Relaxed structures from a DFT study of interstitial C near the interface of SiO2 on the polar faces of 4H-SiC (model 3)

They can include metastable forms and reference structures, such as a clean host or a free molecule. Learned potentials proposed many of the starting structures, and made any amorphous part.

A periodic cell (C92H8O62Si119, charge -2), relaxed in r2SCAN:
281
Lattice="11.0972 0 0 -0.4268 11.089 0 -0.2774 0.1456 26.3739" pbc="T T T"
C 8.03 0.792 0.645
C 4.123 4.498 0.58
C 3.272 7.486 0.561
C 5.509 9.647 0.646
C 0.035 0.054 0.722
C 5.03 1.526 0.666
C 1.957 2.187 0.72
C 10.124 3.012 0.699
C 7.133 3.763 0.653
C 1.151 5.222 0.71
C 6.312 6.708 0.727
C 9.297 5.963 0.761
C 0.329 8.174 0.76
C 8.508 8.987 0.793
C 2.415 10.412 0.811
Si 3.716 2.75 1.21
Si 2.861 5.739 1.241
Si 9.769 1.266 1.259
Si 6.735 2.027 1.295
Si 0.72 3.499 1.308
Si 8.847 4.242 1.306
Si 5.851 4.982 1.285
Si -0.108 6.456 1.343
Si 8.031 7.202 1.315
Si 5.014 7.942 1.276
Si 2.025 8.661 1.348
Si 7.173 10.189 1.347
Si 4.188 10.888 1.26
Si 10.226 9.446 1.387
Si 1.625 0.548 1.596
C 3.724 2.756 3.128
C 2.881 5.727 3.14
C 9.726 1.278 3.176
C 6.724 2.022 3.178
C 0.738 3.497 3.192
C 8.852 4.237 3.194
C 5.861 4.977 3.163
C -0.102 6.459 3.219
C 8.02 7.213 3.192
C 5.012 7.942 3.161
C 2.035 8.669 3.224
C 7.164 10.171 3.208
C 4.168 10.891 3.167
C 10.171 9.427 3.254
C 1.612 0.548 3.38
Si 6.297 0.298 3.837
Si 8.436 2.511 3.829
Si 5.433 3.256 3.808
Si 2.453 3.987 3.792
Si 10.564 4.737 3.847
Si 7.574 5.476 3.825
Si 4.586 6.211 3.799
Si 1.606 6.945 3.842
Si 6.736 8.436 3.813
Si 3.74 9.171 3.832
Si 3.342 1.048 3.872
Si 0.308 1.794 3.892
Si 9.725 7.696 3.864
Si 0.761 9.892 3.921
Si 8.876 10.655 3.86
C 6.296 0.293 5.725
C 8.432 2.514 5.721
C 5.438 3.256 5.703
C 2.454 3.97 5.669
C 10.572 4.741 5.737
C 7.575 5.477 5.717
C 4.591 6.21 5.674
C 1.608 6.95 5.717
C 9.722 7.696 5.749
C 6.749 8.435 5.68
C 3.74 9.174 5.711
C 8.866 10.652 5.745
C 3.327 1.042 5.753
C 0.314 1.787 5.766
C 0.749 9.91 5.778
Si 2.881 5.687 6.299
Si 5.048 7.94 6.296
Si 1.606 0.554 6.403
Si 9.709 1.287 6.383
Si 6.717 2.022 6.352
Si 3.737 2.772 6.37
Si 0.759 3.512 6.377
Si 8.862 4.247 6.358
Si 5.859 4.989 6.352
Si -0.089 6.469 6.385
Si 8.009 7.203 6.367
Si 2.029 8.678 6.371
Si 10.14 9.418 6.407
Si 7.154 10.146 6.364
Si 4.164 10.886 6.382
C 2.869 5.673 8.126
C 5.066 7.945 8.121
C 6.712 2.018 8.228
C 3.732 2.775 8.25
C 8.87 4.253 8.233
C 5.856 4.99 8.235
C 8.014 7.202 8.245
C 2.017 8.688 8.235
C 7.148 10.139 8.246
C 1.599 0.554 8.29
C 9.708 1.286 8.253
C 0.763 3.516 8.261
C -0.084 6.483 8.271
C 10.14 9.425 8.29
C 4.15 10.883 8.26
Si 3.343 7.414 8.664
Si 7.149 3.758 8.846
Si 10.982 0.062 8.932
Si 7.997 0.777 8.865
Si 4.991 1.528 8.884
Si 2.041 2.286 8.928
Si 10.15 3.012 8.879
Si 4.137 4.515 8.918
Si 1.209 5.254 8.9
Si 9.306 5.988 8.891
Si 6.29 6.721 8.896
Si 8.435 8.914 8.924
Si 5.425 9.627 8.878
Si 2.443 10.385 8.931
Si 0.338 8.209 8.953
C 3.667 7.098 10.311
C 7.987 0.755 10.734
C 7.172 3.741 10.706
C 10.962 0.08 10.841
C 4.986 1.498 10.765
C 2.038 2.3 10.839
C 10.161 3.005 10.757
C 4.157 4.437 10.828
C 1.218 5.271 10.802
C 9.355 5.986 10.772
C 6.381 6.698 10.781
C 8.426 8.909 10.836
C 5.401 9.606 10.767
C 2.405 10.435 10.827
C 0.277 8.258 10.868
Si 6.71 2.009 11.286
Si 8.891 4.256 11.315
Si 5.879 4.982 11.322
Si 9.653 1.303 11.422
Si 0.763 3.552 11.424
Si 4.949 7.859 11.417
Si 7.108 10.113 11.392
Si 4.143 10.845 11.402
Si 1.581 0.584 11.457
Si 3.767 2.753 11.499
Si 2.913 5.773 11.503
Si -0.041 6.503 11.46
Si 8.047 7.146 11.454
Si 10.102 9.457 11.517
C 3.078 7.587 11.596
Si 1.89 8.831 11.694
C 6.714 1.99 13.099
C 8.919 4.26 13.144
C 5.866 4.974 13.147
C 9.607 1.311 13.347
C 0.721 3.53 13.317
C 7.128 10.11 13.275
C 4.173 10.862 13.291
C 1.578 0.598 13.354
C -0.041 6.502 13.378
C 8.057 7.109 13.394
C 5.098 7.859 13.352
C 3.79 2.75 13.494
C 10.123 9.48 13.494
C 2.887 5.619 13.589
C 2.001 8.799 13.63
Si 6.303 0.324 13.77
Si 3.342 1.001 13.941
Si 0.227 1.814 13.851
Si 8.285 2.655 13.855
Si 5.648 3.291 13.902
Si 10.535 4.782 13.883
Si 7.544 5.265 13.891
Si 4.652 6.131 13.919
Si 6.771 8.343 13.899
Si 9.737 7.69 14.022
Si 3.855 9.131 13.986
Si 8.755 10.679 13.995
Si 2.404 3.908 14.115
Si 1.667 6.991 14.065
Si 0.742 10.027 14.169
C 7.18 3.716 15.12
O 6.405 0.558 15.396
O 0.052 1.858 15.47
O 10.267 4.881 15.532
O 4.96 5.942 15.538
H 9.756 7.662 15.509
O 6.796 8.308 15.542
O 3.366 0.805 15.575
O 4.261 9.137 15.64
O 8.441 10.739 15.641
O 1.697 7.146 15.741
O 2.019 3.593 15.752
O 0.857 10.315 15.825
H 7.195 3.705 16.206
Si 7.085 11.136 16.449
Si 5.591 8.764 16.521
Si 2.329 0.181 16.639
Si 0.955 2.627 16.556
Si 10.528 4.885 17.117
Si 4.762 6.077 17.11
Si 1.869 6.717 17.271
O 6.303 9.995 17.323
O 1.653 1.453 17.412
O 7.864 1.253 17.461
O -0.093 3.393 17.533
O 3.228 5.903 17.537
O 0.648 5.774 17.642
O 5.27 7.557 17.563
O 2.686 10.533 17.841
O 5.548 4.888 17.868
O 9.323 5.533 18.007
O 1.816 7.838 18.453
Si 7.591 1.672 18.967
O 7.049 3.188 19.1
Si 5.728 4.109 19.256
Si 9.618 6.272 19.436
Si 2.567 10.525 19.443
O 10.486 7.66 19.457
O 6.52 0.681 19.7
O 4.468 3.167 19.653
Si 0.898 8.211 19.735
O 8.995 1.58 19.778
O 3.829 9.617 19.931
O 1.15 9.821 19.882
O 8.163 6.654 20.017
O 3.062 0.926 20.1
O 10.405 5.167 20.349
O 5.961 5.207 20.423
O 5.881 7.873 20.52
Si 3.849 2.17 20.779
Si 6.766 6.553 20.806
Si 4.773 8.931 21.043
O 1.336 7.607 21.191
Si 6.279 0.595 21.31
Si 9.054 1.679 21.381
O 5.032 1.542 21.698
O 2.918 3.036 21.772
O 9.412 3.178 21.825
Si 10.35 4.489 21.809
O 5.577 10.154 21.765
O 10.137 0.654 21.991
O 7.612 1.219 21.989
O 3.808 8.117 22.044
O 2.792 5.689 22.088
Si 2.462 7.266 22.299
O 0.689 4.137 22.436
O 7.114 6.424 22.387
Si 2.291 4.248 22.626
O 9.644 5.558 22.773
O 8.738 9.635 23.233
Si 8.262 6.006 23.433
Si 9.503 11.053 23.431
O 2.011 7.59 23.858
O -0.126 11.009 24.096
O 2.701 4.191 24.207
O 8.685 7.285 24.307
O 9.032 0.836 24.443
Si 8.059 8.743 24.405
O 7.768 4.912 24.483
O 6.453 8.615 24.495
O 7.143 2.431 24.636
O 5.28 4.133 24.582
O 5.968 11.101 24.637
O 4.082 6.406 24.73
O 3.965 9.11 24.659
Si 3.173 7.731 25.041
Si 3.921 4.825 25.097
Si 7.595 0.994 25.173
Si 6.757 3.875 25.182
Si 5.388 9.675 25.172
Si 0.82 0.391 25.546
O 1.358 1.967 25.669
O 8.534 9.455 25.765
O 1.748 10.552 25.757
H 4.766 1.653 25.942
H 9.872 3.179 25.974
H 0.818 5.363 25.985
H 9.059 6.113 26.048
H 6.053 6.848 26.006
H 0.047 8.332 26.036

A periodic cell (C92H8O62Si119, charge -2), relaxed in r2SCAN:
281
Lattice="11.0972 0 0 -0.4268 11.089 0 -0.2774 0.1456 26.3739" pbc="T T T"
C 8.03 0.795 0.643
C 4.123 4.499 0.576
C 3.271 7.488 0.558
C 5.508 9.649 0.642
C 0.034 0.057 0.719
C 5.03 1.529 0.663
C 1.956 2.19 0.716
C 10.123 3.014 0.699
C 7.133 3.764 0.652
C 1.149 5.223 0.705
C 6.311 6.709 0.721
C 9.296 5.963 0.756
C 0.326 8.175 0.753
C 8.506 8.989 0.787
C 2.414 10.415 0.806
Si 3.716 2.752 1.208
Si 2.86 5.739 1.236
Si 9.769 1.268 1.259
Si 6.734 2.029 1.295
Si 0.719 3.501 1.308
Si 8.846 4.243 1.307
Si 5.85 4.984 1.283
Si -0.11 6.457 1.339
Si 8.031 7.202 1.309
Si 5.013 7.943 1.273
Si 2.022 8.663 1.341
Si 7.172 10.192 1.344
Si 4.187 10.891 1.256
Si 10.224 9.447 1.381
Si 1.625 0.552 1.592
C 3.723 2.759 3.127
C 2.878 5.727 3.133
C 9.726 1.28 3.176
C 6.723 2.023 3.178
C 0.737 3.499 3.192
C 8.85 4.238 3.195
C 5.859 4.978 3.16
C -0.105 6.459 3.213
C 8.021 7.213 3.185
C 5.011 7.944 3.155
C 2.031 8.671 3.215
C 10.167 9.427 3.248
C 7.163 10.175 3.202
C 4.167 10.895 3.161
C 1.612 0.553 3.374
Si 6.296 0.299 3.836
Si 8.434 2.511 3.83
Si 5.432 3.258 3.808
Si 2.452 3.989 3.792
Si 10.562 4.738 3.846
Si 7.572 5.479 3.825
Si 4.581 6.211 3.793
Si 1.602 6.945 3.832
Si 6.74 8.439 3.802
Si 3.737 9.176 3.822
Si 3.341 1.05 3.872
Si 0.308 1.796 3.893
Si 9.724 7.696 3.861
Si 0.756 9.897 3.91
Si 8.875 10.656 3.858
C 6.294 0.293 5.726
C 8.43 2.513 5.723
C 5.436 3.258 5.704
C 2.452 3.973 5.67
C 10.568 4.739 5.737
C 7.571 5.479 5.718
C 4.583 6.211 5.667
C 1.599 6.949 5.704
C 9.72 7.694 5.749
C 6.759 8.441 5.662
C 3.733 9.178 5.696
C 8.864 10.653 5.744
C 3.327 1.044 5.755
C 0.315 1.787 5.768
C 0.74 9.919 5.761
Si 2.868 5.693 6.297
Si 5.059 7.95 6.263
Si 2.013 8.682 6.34
Si 1.607 0.55 6.404
Si 9.71 1.285 6.382
Si 6.714 2.023 6.353
Si 3.734 2.776 6.373
Si 0.757 3.511 6.379
Si 8.857 4.247 6.359
Si 5.852 4.994 6.352
Si -0.092 6.467 6.384
Si 8.005 7.205 6.368
Si 10.14 9.418 6.404
Si 7.154 10.147 6.366
Si 4.163 10.883 6.383
C 2.844 5.69 8.131
C 5.096 7.963 8.066
C 6.709 2.02 8.232
C 8.863 4.25 8.237
C 5.844 4.995 8.238
C 8.007 7.202 8.249
C 1.991 8.682 8.184
C 1.609 0.539 8.297
C 9.712 1.282 8.254
C 3.727 2.79 8.256
C 0.759 3.508 8.268
C -0.092 6.472 8.275
C 10.141 9.419 8.292
C 7.15 10.141 8.251
C 4.149 10.882 8.264
Si 3.36 7.449 8.587
Si 7.137 3.763 8.845
Si 10.989 0.054 8.93
Si 8 0.777 8.864
Si 4.984 1.534 8.882
Si 2.041 2.274 8.925
Si 10.145 3.006 8.878
Si 4.122 4.554 8.917
Si 1.198 5.245 8.904
Si 9.296 5.988 8.888
Si 6.26 6.734 8.889
Si 0.342 8.197 8.936
Si 8.435 8.914 8.923
Si 5.418 9.621 8.89
Si 2.459 10.346 8.933
C 3.795 7.457 10.194
C 8.006 0.777 10.736
C 7.153 3.756 10.709
C 10.979 0.067 10.844
C 4.981 1.528 10.769
C 2.04 2.273 10.842
C 10.146 2.993 10.76
C 4.12 4.508 10.83
C 1.188 5.221 10.82
C 9.345 5.982 10.774
C 6.387 6.711 10.783
C 8.45 8.912 10.843
C 5.469 9.674 10.792
C 2.442 10.366 10.844
C 0.316 8.228 10.868
Si 6.713 2.02 11.286
Si 8.879 4.254 11.316
Si 5.866 5.012 11.324
Si 9.665 1.296 11.423
Si 0.74 3.509 11.425
Si 5.023 7.909 11.392
Si 7.153 10.146 11.405
Si 4.169 10.859 11.408
Si 1.606 0.54 11.459
Si 3.755 2.779 11.491
Si -0.056 6.483 11.46
Si 8.052 7.154 11.458
C 3.13 7.39 11.487
Si 10.135 9.441 11.515
Si 2.825 5.654 11.67
Si 1.973 8.711 11.682
C 6.712 1.998 13.101
C 8.911 4.261 13.147
C 5.852 4.988 13.15
C 0.713 3.513 13.326
C 5.095 7.896 13.343
C 7.15 10.122 13.288
C 4.183 10.872 13.306
C 1.592 0.583 13.356
C 9.611 1.307 13.351
C -0.052 6.493 13.389
C 8.05 7.115 13.4
C 3.786 2.761 13.5
C 10.141 9.47 13.497
C 2.852 5.613 13.635
C 2.031 8.761 13.614
Si 6.317 0.331 13.777
Si 3.35 1.005 13.948
Si 0.231 1.794 13.855
Si 8.283 2.656 13.859
Si 5.644 3.299 13.906
Si 10.526 4.77 13.891
Si 7.537 5.272 13.893
Si 4.645 6.159 13.906
Si 6.773 8.363 13.901
Si 9.731 7.688 14.031
Si 3.868 9.145 14.008
Si 8.774 10.676 14.007
Si 2.383 3.885 14.142
Si 1.636 6.987 14.111
Si 0.766 10.005 14.153
C 7.175 3.724 15.122
O 6.426 0.562 15.403
O 0.055 1.827 15.476
O 10.273 4.869 15.543
O 4.944 5.972 15.527
H 9.75 7.659 15.517
O 6.795 8.31 15.545
O 3.37 0.82 15.584
O 4.261 9.141 15.66
O 8.463 10.733 15.655
O 2.008 3.572 15.772
O 1.662 7.154 15.773
O 0.894 10.284 15.811
H 7.186 3.715 16.208
Si 5.598 8.769 16.533
Si 7.104 11.135 16.457
Si 2.34 0.166 16.638
Si 0.942 2.598 16.57
Si 10.528 4.867 17.129
Si 4.765 6.084 17.105
Si 1.861 6.706 17.297
O 6.316 9.997 17.33
O 1.642 1.423 17.42
O 7.881 1.255 17.466
O -0.111 3.367 17.539
O 3.231 5.907 17.533
O 5.279 7.558 17.57
O 0.662 5.735 17.664
O 5.547 4.885 17.847
O 2.696 10.522 17.841
O 9.327 5.532 18.009
O 1.812 7.824 18.475
Si 7.596 1.678 18.969
O 7.048 3.193 19.09
Si 5.725 4.111 19.241
Si 9.614 6.272 19.44
Si 2.568 10.524 19.443
O 10.481 7.66 19.46
O 4.465 3.167 19.637
O 6.525 0.686 19.7
Si 0.89 8.215 19.75
O 8.996 1.594 19.784
O 3.827 9.616 19.934
O 1.148 9.824 19.879
O 8.156 6.655 20.011
O 3.063 0.927 20.094
O 5.949 5.215 20.404
O 10.4 5.167 20.354
O 5.881 7.877 20.53
Si 3.849 2.175 20.77
Si 6.761 6.552 20.804
Si 4.77 8.934 21.05
O 1.321 7.619 21.207
Si 6.278 0.601 21.309
Si 9.052 1.685 21.388
O 5.032 1.551 21.69
O 2.918 3.045 21.759
O 9.406 3.184 21.836
Si 10.349 4.491 21.816
O 5.571 10.161 21.766
O 10.136 0.659 21.992
O 7.609 1.223 21.991
O 3.801 8.12 22.046
O 2.783 5.695 22.085
Si 2.455 7.27 22.307
O 0.689 4.133 22.436
O 7.114 6.407 22.382
Si 2.291 4.251 22.622
O 9.65 5.565 22.779
O 8.736 9.638 23.228
Si 8.263 6.004 23.434
Si 9.502 11.056 23.431
O 2.006 7.593 23.864
O -0.127 11.012 24.094
O 2.706 4.19 24.2
O 8.677 7.289 24.303
O 9.03 0.838 24.44
Si 8.053 8.748 24.399
O 7.774 4.91 24.483
O 6.447 8.619 24.485
O 7.141 2.432 24.633
O 5.284 4.139 24.578
O 5.966 11.105 24.634
O 4.079 6.409 24.724
O 3.962 9.112 24.656
Si 3.172 7.733 25.043
Si 3.923 4.827 25.094
Si 7.593 0.997 25.172
Si 6.758 3.876 25.182
Si 5.385 9.678 25.169
Si 0.819 0.396 25.544
O 1.355 1.972 25.665
O 8.527 9.46 25.759
O 1.748 10.558 25.751
H 4.767 1.659 25.939
H 9.87 3.182 25.975
H 0.814 5.361 25.981
H 9.06 6.107 26.043
H 6.051 6.848 26.001
H 0.043 8.332 26.029

A periodic cell (C92H8O62Si119, charge -2), relaxed in r2SCAN:
281
Lattice="11.0972 0 0 -0.4268 11.089 0 -0.2774 0.1456 26.3739" pbc="T T T"
C 8.037 0.792 0.644
C 4.132 4.499 0.574
C 3.28 7.486 0.555
C 5.516 9.647 0.639
C 0.041 0.056 0.712
C 5.038 1.529 0.66
C 1.963 2.191 0.707
C 10.13 3.013 0.698
C 7.141 3.762 0.652
C 1.158 5.223 0.704
C 6.321 6.707 0.72
C 0.334 8.175 0.748
C 9.302 5.963 0.758
C 8.511 8.987 0.785
C 2.421 10.415 0.8
Si 3.723 2.752 1.204
Si 2.869 5.739 1.234
Si 9.776 1.267 1.258
Si 6.742 2.028 1.294
Si 0.727 3.501 1.304
Si 8.855 4.242 1.306
Si 5.859 4.982 1.282
Si -0.102 6.457 1.337
Si 8.037 7.202 1.313
Si 5.023 7.941 1.267
Si 2.03 8.663 1.337
Si 7.178 10.188 1.346
Si 4.195 10.89 1.25
Si 10.228 9.447 1.373
Si 1.633 0.555 1.582
C 3.731 2.757 3.124
C 2.891 5.726 3.131
C 5.021 7.941 3.149
C 9.733 1.277 3.176
C 6.733 2.022 3.176
C 0.745 3.5 3.189
C 8.86 4.236 3.194
C 5.87 4.977 3.16
C -0.096 6.459 3.21
C 8.027 7.214 3.192
C 2.039 8.672 3.211
C 10.169 9.426 3.236
C 7.169 10.169 3.207
C 4.176 10.894 3.154
C 1.619 0.559 3.362
Si 6.304 0.297 3.834
Si 8.444 2.51 3.829
Si 5.441 3.255 3.804
Si 2.46 3.988 3.79
Si 10.573 4.739 3.847
Si 7.584 5.476 3.824
Si 4.593 6.212 3.792
Si 1.612 6.94 3.828
Si 6.741 8.435 3.814
Si 3.753 9.173 3.813
Si 3.348 1.046 3.864
Si 0.315 1.799 3.892
Si 9.735 7.697 3.863
Si 0.753 9.905 3.888
Si 8.882 10.653 3.861
C 6.304 0.291 5.722
C 3.333 1.036 5.747
C 8.441 2.512 5.723
C 5.446 3.253 5.7
C 2.463 3.972 5.67
C 10.582 4.743 5.738
C 7.587 5.475 5.716
C 4.603 6.209 5.668
C 1.619 6.944 5.697
C 6.753 8.432 5.686
C 3.754 9.174 5.683
C 0.729 9.936 5.725
C 0.322 1.795 5.768
C 9.734 7.694 5.751
C 8.871 10.648 5.75
Si 6.726 2.018 6.349
Si 5.87 4.984 6.342
Si 2.897 5.687 6.295
Si 5.049 7.937 6.297
Si 2.01 8.709 6.278
Si 1.608 0.552 6.398
Si 9.719 1.283 6.386
Si 3.741 2.765 6.361
Si 0.768 3.518 6.389
Si 8.875 4.246 6.358
Si -0.072 6.47 6.393
Si 8.022 7.202 6.365
Si 10.155 9.415 6.418
Si 7.161 10.144 6.369
Si 4.172 10.879 6.374
C 2.916 5.675 8.133
C 5.062 7.925 8.145
C 1.982 8.757 8.065
C 6.722 2.013 8.228
C 3.737 2.76 8.243
C 8.883 4.25 8.236
C 5.873 4.978 8.23
C 8.025 7.199 8.248
C 1.607 0.554 8.29
C 9.72 1.28 8.259
C 0.781 3.534 8.279
C -0.059 6.475 8.283
C 10.167 9.405 8.308
C 7.152 10.128 8.256
C 4.168 10.872 8.256
Si 3.276 7.48 8.564
Si 7.162 3.75 8.84
Si 8.007 0.77 8.864
Si 4.999 1.516 8.875
Si 2.037 2.278 8.922
Si 10.166 3.01 8.88
Si 4.149 4.492 8.875
Si 1.249 5.294 8.946
Si 9.326 5.986 8.888
Si 6.303 6.715 8.861
Si 8.46 8.915 8.924
Si 5.421 9.615 8.893
Si 2.458 10.356 8.909
Si 10.569 11.132 8.935
Si 0.441 8.174 8.987
C 2.77 7.693 10.143
C 7.986 0.757 10.739
C 7.156 3.749 10.707
C 4.987 1.507 10.762
C 2.029 2.286 10.84
C 10.144 2.994 10.764
C 4.132 4.462 10.789
C 9.322 5.981 10.777
C 6.311 6.71 10.755
C 8.424 8.908 10.844
C 5.407 9.605 10.792
C 2.422 10.428 10.828
C 10.964 0.066 10.854
C 1.198 5.24 10.864
C 0.264 8.237 10.925
Si 6.708 2.012 11.286
Si 8.878 4.25 11.318
Si 5.854 4.982 11.313
Si 9.655 1.29 11.427
Si 0.738 3.517 11.44
Si 8.018 7.157 11.445
C 3.352 7.315 11.427
Si 7.12 10.121 11.401
Si 4.134 10.857 11.405
Si 1.59 0.556 11.464
Si 3.75 2.754 11.473
Si -0.074 6.499 11.485
Si 5.048 7.888 11.545
Si 2.037 8.674 11.481
Si 10.109 9.444 11.549
Si 2.876 5.613 11.668
C 6.705 1.994 13.1
C 8.905 4.259 13.149
C 5.844 4.982 13.138
C 0.702 3.507 13.338
C 7.128 10.116 13.29
C 4.171 10.869 13.302
C 1.578 0.586 13.36
C 9.597 1.307 13.357
C -0.061 6.491 13.41
C 8.027 7.112 13.394
C 5.082 7.887 13.419
C 3.779 2.759 13.485
C 10.121 9.476 13.523
C 2.855 5.608 13.627
C 2.04 8.757 13.556
Si 6.3 0.331 13.781
Si 3.336 1.003 13.942
Si 0.219 1.789 13.866
Si 8.275 2.654 13.86
Si 5.634 3.292 13.9
Si 10.519 4.767 13.902
Si 7.529 5.265 13.891
Si 4.641 6.134 13.931
Si 6.767 8.363 13.931
Si 9.717 7.686 14.036
Si 3.834 9.153 14.027
Si 8.76 10.679 14.018
Si 2.376 3.879 14.137
Si 1.642 7.003 14.091
Si 0.775 9.992 14.13
C 7.158 3.722 15.118
O 6.4 0.565 15.406
O 0.041 1.829 15.487
O 4.948 5.934 15.544
H 9.7 7.645 15.522
O 3.369 0.829 15.579
O 10.248 4.848 15.55
O 6.787 8.317 15.57
O 4.242 9.155 15.677
O 8.433 10.741 15.662
O 2.01 3.567 15.769
O 1.69 7.164 15.757
O 0.911 10.271 15.797
H 7.169 3.716 16.204
Si 5.579 8.777 16.548
Si 7.077 11.146 16.464
Si 2.343 0.16 16.63
Si 0.944 2.595 16.573
Si 10.523 4.863 17.132
Si 4.756 6.075 17.12
Si 1.861 6.714 17.283
O 6.293 10.008 17.343
O 1.642 1.414 17.416
O 7.854 1.269 17.469
O 3.22 5.896 17.534
O -0.092 3.374 17.552
O 0.645 5.761 17.638
O 5.258 7.557 17.573
O 2.703 10.524 17.838
O 5.544 4.889 17.872
O 9.323 5.518 18.021
O 1.815 7.827 18.467
Si 7.586 1.681 18.977
O 7.046 3.198 19.114
Si 5.723 4.114 19.265
Si 9.618 6.267 19.446
Si 2.571 10.523 19.44
O 10.484 7.656 19.46
O 6.515 0.688 19.707
O 4.464 3.17 19.656
Si 0.894 8.213 19.744
O 8.991 1.587 19.783
O 3.829 9.614 19.934
O 1.15 9.823 19.874
O 8.162 6.649 20.022
O 3.066 0.925 20.096
O 5.949 5.218 20.427
O 10.412 5.165 20.357
O 5.889 7.881 20.526
Si 3.846 2.17 20.781
Si 6.765 6.557 20.814
Si 4.773 8.932 21.049
O 1.33 7.617 21.201
Si 6.275 0.599 21.317
Si 9.052 1.682 21.386
O 5.028 1.547 21.703
O 2.911 3.035 21.769
O 9.407 3.181 21.831
Si 10.351 4.488 21.819
O 5.571 10.158 21.77
O 10.137 0.656 21.987
O 7.61 1.221 21.993
O 3.809 8.109 22.042
O 2.782 5.688 22.083
Si 2.46 7.265 22.303
O 0.687 4.13 22.448
O 7.116 6.422 22.392
Si 2.289 4.246 22.629
O 9.648 5.564 22.776
O 8.742 9.634 23.225
Si 8.266 6.007 23.438
Si 9.507 11.053 23.427
O 2.013 7.589 23.86
O -0.12 11.01 24.087
O 2.711 4.19 24.204
O 8.687 7.288 24.309
O 9.037 0.836 24.438
Si 8.058 8.746 24.397
O 7.777 4.91 24.484
O 6.452 8.616 24.479
O 7.151 2.431 24.634
O 5.29 4.134 24.577
O 5.973 11.103 24.632
O 4.089 6.407 24.721
O 3.968 9.111 24.653
Si 3.18 7.731 25.039
Si 3.931 4.827 25.094
Si 7.601 0.993 25.172
Si 6.764 3.873 25.183
Si 5.393 9.676 25.166
Si 0.825 0.396 25.537
O 1.361 1.973 25.656
O 1.755 10.559 25.746
O 8.525 9.462 25.756
H 4.776 1.66 25.935
H 9.876 3.179 25.973
H 0.824 5.363 25.979
H 9.061 6.111 26.046
H 6.066 6.844 26
H 0.052 8.33 26.024
